First-principles data

compound; system; theory; remark; result
4H-SiC; pair made of a phosphorus dopant on a silicon site and nitrogen in an interstitial position, 4H polytype, charge +1, C1 symmetry, local vibrational mode: the 2nd highest of 4, mainly a stretch of C-P; PBEsol at r2SCAN's lattice; -; harmonic wavenumber ν̃ 1006 cm^-1
β-Si3N4(0001) with surface densities of 6.0 nm⁻² for NH2 and 6.0 nm⁻² for NH; "band of the bend of NH bonded to two Si (mixed with the antisymmetric Si-N stretch of NH bonded to two Si; the 2nd highest in wavenumber of 3 such; one mode per cell) at the reacting site after the step N-H* + B2H6 → N-B2H5* + H2, 1.5 nm² cell"; GGA-PBEsol; "such values missed their lab check in r2SCAN+rVV10; the product may have lower forms"; band position (harmonic approximation) 1092 cm^-1
α-cristobalite SiO2(101) with 4.9 single silanols per nm²; loss peak (mostly the antisymmetric C-H stretch of CH3 bonded to Si) in the infrared difference spectrum (after less before, reacting groups only, field normal to the surface, 20 cm-1 line width) of the step O-SiMe3* + ZnEt2 → O-ZnEt* + SiMe3Et (earlier: SiMe3(NMe2) binds at O-H and loses NMe2 as HNMe2), 1.6 nm² cell; r2SCAN+rVV10; "such values missed their lab check in r2SCAN+rVV10; the product may have lower forms"; band position (harmonic approximation) 3097 cm^-1
bare buckled-dimer Ge(100)-p(2×2) surface; "band of the skeletal bend at Ge bonded to three Ge and N (mixed with the motion of the slab's own bonds; torsion of CH3 bonded to N; one mode per cell) at the reacting site after the step SiMe3(NMe2) → SiMe3* + NMe2*, 1.3 nm² cell"; GGA-PBEsol; the product may have lower forms; band position (harmonic approximation) 285 cm^-1
hydroxylated m-HfO2(001) (7.6 μ-OH per nm²); "band of the O-H stretch of hydrogen-bonded OH bonded to two Hf (the higher in wavenumber of 2 such; one mode per cell) at the reacting site after the step O-H* + (O)2HfCl2* → (O)3HfCl* + HCl (earlier: HfCl4 binds at O-H and loses Cl as HCl, then the grafted group loses Cl as HCl to another O-H; one surface proton had also moved), 1.1 nm² cell"; r2SCAN+rVV10; "such values missed their lab check in r2SCAN+rVV10; the product may have lower forms"; "band position (harmonic approximation) 3487 cm^-1; harmonic vibrational frequency upon H-to-D isotopic substitution 2538 cm^-1"
Si0.5Ge0.5(100) with OH on the Si atom and H on the Ge atom of every dimer, alternating sides along the row; "band of the symmetric Si-C stretch of CH3 bonded to Si (mixed with the symmetric Si-O stretch of O bonded to two Si; the higher in wavenumber of 2 such; one mode per cell) at the reacting site after the step O-H* + SiMe3(NMe2) → O-SiMe3* + HNMe2, 1.2 nm² cell"; GGA-PBEsol; "one random arrangement of the alloy; the product may have lower forms"; band position (harmonic approximation) 643 cm^-1
InP; pair made of a beryllium dopant on an indium site and a phosphorus-on-indium antisite, charge -1, Cs symmetry, local vibrational mode: the 10th highest of 13 found about its light atoms, in a phonon gap; r²SCAN; "its lab check passed, but had no case like this; further local modes may be missing; the cell may be too small"; harmonic wavenumber ν̃ 238 cm^-1
adsorbate-free Si(001)-(2x1); "band of the Ge-H stretch of GeH2 bonded to C and Si (the higher in wavenumber of 2 such; one mode per cell) at the reacting site after the step GeH3CH3(g) → GeH2CH3* + H* (at the two atoms of one dimer (bare Si and bare Si)), 2.4 nm² cell"; rev-vdW-DF2; the product may have lower forms; band position (harmonic approximation) 2043 cm^-1
InGaZnO4 (amorphous, surface OH: 6.9 nm⁻²); "band of the bend of OH bonded to Ga (mixed with the bend of OH bonded to Ga and In; bend of OH bonded to two Zn; one mode per cell) at the reacting site after the step O-AlCl2* + H2O → O-AlCl(OH)* + HCl (earlier: AlCl3 monomer binds at O-H and loses Cl as HCl), 1.2 nm² cell"; rev-vdW-DF2; "such values missed their lab check in r2SCAN+rVV10; one small patch, and a learned potential made the glass; the product may have lower forms"; band position (harmonic approximation) 900 cm^-1
pristine Cu(111) slab; "band of the symmetric Cu-C stretch of C bonded to three Cu and O (mixed with the motion of the slab's own bonds; skeletal bend at Cu bonded to C and 9 Cu; one mode per cell) at the reacting site after the step Mo(CO)6 → Mo(CO)5* + CO*, 0.9 nm² cell"; GGA-PBEsol; "such values missed their lab check in r2SCAN+rVV10; the product may have lower forms"; band position (harmonic approximation) 343 cm^-1
pristine TiN(100); "band of the antisymmetric Si-C stretch of CH3 bonded to Si (mixed with the rock of CH3 bonded to Si; the lower in wavenumber of 2 such; 2 modes per cell) at the reacting site after the step SiMe3Cl → SiMe3* + Cl*, 1.2 nm² cell"; r2SCAN+rVV10; "such values missed their lab check in r2SCAN+rVV10; the product may have lower forms"; intensity-weighted centroid of the harmonic frequencies 667 cm^-1
pristine α-Al2O3(0001); band of the symmetric C-H stretch of CH3 bonded to Si (2 modes per cell) at the reacting site after the step SiMe3Cl → SiMe3* + Cl*, 1.4 nm² cell; rev-vdW-DF2; "such values missed their lab check in r2SCAN+rVV10; other bonds also changed, which the equation doesn't show; the product may have lower forms"; intensity-weighted centroid of the harmonic frequencies 2934 cm^-1